crystal & space group & system & method & remark & result \\
\hline
gaseous CH3CH2CHCH2CHCH2 & - & - & ωB97M-V//ωB97X-D3(BJ) & not checked against measurements & adiabatic ionization energy 6.62 eV \\
a 2-atom Au cluster on Al(111) & - & lowest form found, unreacted with the surface & DFT-PBEsol & the same calculation in r2SCAN+rVV10 missed its lab check & binding energy per atom against isolated adatoms (positive if bound) 0.10 eV; energy to detach one atom as an isolated adatom 0.20 eV; energy per atom relative to the bulk metal -0.14 eV; binding energy per atom against free atoms (positive if bound) 3.87 eV \\
gas-phase dissociation GeMe3Br⁺ → GeMe3⁺ + Br & - & - & ωB97M-V//ωB97X-D3(BJ) & not checked against measurements & dissociation energy at 0 K 0.59 eV \\
gas-phase reaction Sn(OSiMe3)4 → Sn(OSiMe3)3 + OSiMe3 & - & - & ωB97M-V//PBE0-D3(BJ) & not checked against measurements & bond dissociation enthalpy at 298 K 399.5 kJ/mol; Gibbs energy of reaction at 298 K and 1 bar 341 kJ/mol; Gibbs energy of reaction at 500 K and 1 bar 299 kJ/mol; Gibbs energy of reaction at 700 K and 1 bar 257 kJ/mol \\
the reaction CH3C(O)CHCC* → CH2C(O)CHCC* + H* on Si-terminated CoSi2(111) & - & - & r2SCAN+rVV10//rev-vdW-DF2 & not checked against measurements; the surface itself rearranges & reaction energy (each species adsorbed separately) 0.32 eV \\
the reaction CoI* → Co* + I* on Al/Co-terminated CoAl(110) & - & - & RPBE//rev-vdW-DF2 & this method puts whole depositions too far uphill; the program warned about an electronic state; may include the slab's own magnetism & reaction energy (each species adsorbed separately) -0.31 eV \\
surface reaction MoO2Cl2(ads) + SiCl3(ads) → MoO2Cl(ads) + SiCl4(ads) on Si-terminated tetragonal MoSi2(112) & - & - & RPBE//rev-vdW-DF2 & further bonds break past the saddle & activation barrier from the separately adsorbed reactants 2.06 eV \\
cubic carbon (C) & Fd-3m & V_C, net spin 0 μB at charge +2 and 1 μB at charge +1 & DFT-HSE06 & such values missed their lab check & emission width at 0 K (electron capture at charge +2) 0.25 eV \\
MgO & Fm-3m & Ag on Mg's site, in its lowest form at each charge & DD-r2SCAN & not checked against measurements & isotropic principal value of the elastic dipole (positive if it expands the crystal) (charge -1, Fermi level at the valence band top) 13.4 eV \\
acetic acid adsorbed on bare bixbyite Y2O3(111) & - & coverage 0.52 per nm², intact & ωB97M-V//r2SCAN+rVV10 & at best metastable, as a reacted form is lower in r2SCAN+rVV10 & adsorption energy (negative if bound) -1.65 eV \\
adsorbate-free Ir(111) & - & S atom (bonded to 3 Ir of the surface) of adsorbed atomic S, coverage 0.98 per nm² & r2SCAN ΔSCF on r2SCAN+rVV10 geometries & not checked against measurements & core-level S 2p3/2 binding-energy shift (relative to S bonded to 2 H in gaseous H2S, after adding the adsorbate-free surface's work function) -2.64 eV; initial-state part of the S 2p3/2 shift (relative to S bonded to 2 H in gaseous H2S, after adding the adsorbate-free surface's work function) 2.02 eV; final-state (screening) part of the S 2p3/2 shift (relative to S bonded to 2 H in gaseous H2S, after adding the adsorbate-free surface's work function) -4.66 eV \\
wurtzite beryllia & - & H_i-V_O complex, charge -1, atom: Be with 4 O at 1.60 to 1.65 Å, 3.1 Å from the defect & DFT-r2SCAN & - & Bader charge of Be (ground state) 1.72 e; change in the Bader charge of Be (from the perfect crystal) 0.00 e \\
monoclinic zirconium dioxide & P21/c & H_i-C_O complex, charge 0, spin 1/2, on the O site with 3 Zr at a mean 2.09 Å, about C1 symmetry, nucleus: O with 4 Zr at 2.16 to 2.27 Å, 2.88 Å from the atom with the most spin & r2SCAN on HSE06 geometries & this charge is never the stable one & quadrupole coupling eQVzz/h of ¹⁷O -0.73 MHz; net spin on the atom (in its Voronoi cell) 0.031 electrons \\
the gas-phase dissociative ionization e⁻ + BMe2(NMe3) → BMe(NMe3)⁺ + CH3 + 2 e⁻ & - & - & CCSD(T)//ωB97X-D3(BJ) & not checked against measurements & thermochemical threshold energy at 0 K 8.95 eV \\
gas-phase reaction MoF6 + Si(NH2)(OSiH3)3 → Mo(NHSi(OSiH3)3)F5 + HF & - & second reactant: a molecular model of an amino group on oxide; surface modeled: silicon oxynitride & PW6B95-D3(BJ)//ωB97X-D3(BJ) & not checked against measurements & activation enthalpy at 298 K (from separated reactants, singlet path) 56.9 kJ/mol \\
gas-phase reaction Sc(OEt)3 → Sc(OH)(OEt)2 + C2H4 & - & - & transition-state theory on CCSD(T)//PBE0-D3(BJ) & not checked against measurements & log10 of the high-pressure rate constant in s⁻¹ (200 °C) -18.2; log10 of the high-pressure rate constant in s⁻¹ (300 °C) -12.6; log10 of the high-pressure rate constant in s⁻¹ (400 °C) -8.7 \\